Simulation summary

## NiSi (nickel monosilicide) (Pnma), one extra P atom, kick-out configuration on an Si site
RPBE results
remark: not checked against measurements; a lower pair with a displaced host atom isn't counted
ΔEf relative to the most stable P site (Ni-rich limit set by E_f = 0 for a native defect): 3.26 eV
ΔEf relative to the most stable P site (Si-rich limit set by E_f = 0 for a native defect): 1.42 eV
defect formation energy relative to the lowest-energy P site, with chemical potentials halfway between their extremes: 2.32 eV

## nitrided SiO2 film on a 4H-SiC(11-20) substrate, Si atom (bonded to 1 O at 1.64 Å, 2 N at 1.76 to 1.77 Å and 1 C at 1.85 Å; 3.5 Å from the defect's centre; 0.8 Å into the 4H-SiC from the interface) at interstitial H (charge -1; 3.8 Å into the 4H-SiC from the interface) in a stack
HSE06 ΔSCF results
remark: atoms' shifts narrowly missed their lab check; one small model of the interface; the frozen core made Si's shifts 12% too large in test molecules
shift in the silicon 2p core-electron binding energy from its mean inside the pristine 4H-SiC: 0.68 eV

## uncoated RuAl(110) substrate, ordered monolayer of the amine C8H19N (R-NH2 → RNH2*, R = octyl), 5.32 molecules/nm², 2 per cell
rev-vdW-DF2 results
remark: this kind of calculation missed its lab check; r2SCAN+rVV10's magnetism here may be an artefact
monolayer height, measured from the uncoated surface's highest atom to the molecules' highest atom with H omitted: 11.8 angstrom

## the reaction Ti(CH3)Cl3(g) + Si2H6(g) → TiSi2(s) + H2(g) + CH4(g) + 3 HCl(g)
rev-vdW-DF2 results
remark: this method missed its lab check, putting depositions too far uphill
reaction energy (electronic): 0.74 eV
reaction Gibbs energy at 200 °C with all gaseous species at partial pressures of 1 bar: -0.69 eV
reaction Gibbs energy at 300 °C with all gaseous species at partial pressures of 1 bar: -0.99 eV
reaction Gibbs energy at 400 °C with all gaseous species at partial pressures of 1 bar: -1.29 eV

## gaseous BCl(OEt), name: chloro(ethoxo)boron
binary-encounter-Bethe (BEB) theory on G0W0 levels//ωB97X-D3(BJ) results
remark: not checked against measurements
k_ion (Maxwellian electrons, kBT = 2 eV): 2.8e-16 m³/s
k_ion (Maxwellian electrons, kBT = 3 eV): 2.2e-15 m³/s
k_ion (Maxwellian electrons, kBT = 5 eV): 1.5e-14 m³/s
k_ion (Maxwellian electrons, kBT = 10 eV): 8.1e-14 m³/s

## near-interface O vacancy in Al2O3/Si(001), 2.8 Å into the amorphous Al2O3 from interface 1, the upper (001) face of Si against Al2O3, total charge 0, reaction: the O vacancy + H2 → 2 H on its cations
HISS + transition-state theory with a kT/h prefactor results
remark: one path at one site in one model; not checked against measurements
lg(kf/s⁻¹), ZPE-corrected, at 125 °C: 3.0
lg(kf/s⁻¹), ZPE-corrected, at 400 °C: 7.3
common logarithm of the zero-point-corrected back-reaction rate in s⁻¹ at 125 °C: -12.7
common logarithm of the zero-point-corrected back-reaction rate in s⁻¹ at 400 °C: -2.0

## tellurobismuthite (bismuth(III) telluride), S_Te defect, at the 6c position surrounded by 3 Bi and 2 Te atoms at 3.36 Å on average, taking μ from the elemental phases
r2SCAN+rVV10 with HSE06 band edges results
remark: not checked against measurements
defect formation energy with EF halfway between the VBM and CBM: 0.00 eV
most stable charge state with the Fermi level at midgap: 0.00 e

## aqueous Mo-O scission with H2PO4⁻ as the etching species (MoO2(OH)-OMoO2OH cluster for MoO3), 3 added explicit waters, c(etchant) = 1 mol/L, via initial addition of the new group to the metal
ωB97M-V/SMD//B3LYP-D4 results
remark: this method missed its lab check; includes the metal's uptake of water; the metal may hold too few waters; forms with a further bridge, which can be much lower, were left out
Eel(product complex) − Eel(separated reactants): -108.7 kJ/mol

## interstitial H near the interface of Al2O3 on cation-terminated In0.5Ga0.5As(001), 4.3 Å into the In0.5Ga0.5As from interface 1, the upper cation-terminated (001) face of In0.5Ga0.5As against Al2O3, bonded to 1 As at charge +1, bonded to 1 Ga at charge -1
HSE results
remark: one site in one model; one charge is only metastable; its depth differs with its charge; this method missed its lab check
thermodynamic charge-state transition energy (+1/0) from the valence band top of In0.5Ga0.5As: 1.09 eV
trap depth below the In0.5Ga0.5As conduction band edge, +1/0 transition: -0.57 eV
(+1/0) charge transition level above the VBM of amorphous Al2O3: 3.48 eV
Ec − E(+1/0), amorphous Al2O3: 1.96 eV
thermodynamic charge-state transition energy (+1/-1) from the valence band top of In0.5Ga0.5As: 0.73 eV
trap depth below the In0.5Ga0.5As conduction band edge, +1/-1 transition: -0.21 eV

## Si2Cl6 on the unpassivated (10-10) face of wurtzite ZnO, coverage 0.75 per nm², reacted: split into Si2Cl5 (on O and Zn) and Cl (on Zn), 1 Si-Cl bond opened
RPBE-D3//r2SCAN+rVV10 results
remark: not checked against measurements; other products may be lower
E_ads for reactive adsorption from the gas phase (negative if exothermic): -3.35 eV

## HCOOH(ad) → CHOH(ad) + O(ad) on Cp/Ir(211) (Cp precoverage 1.6 × 10¹⁴ cm⁻²), slab cell with a surface area of 1.82 nm²
r2SCAN+rVV10//rev-vdW-DF2 results
remark: not checked against measurements
reaction energy E_rxn, non-interacting separate adsorbates: -0.69 eV

## InAl3As4 (P-43m), Re on Al's site, an ordered alloy
DD-RSH-CAM results
zero-phonon line energy E_ZPL for capture of an electron by the defect with charge +1: 1.48 eV
Franck–Condon shift for electron capture at charge +1: 0.09 eV
photoluminescence peak energy for radiative recombination of a conduction-band electron with the defect in charge state +1: 1.39 eV
PL band width W(300 K) for electron capture by the +1 state: 0.16 eV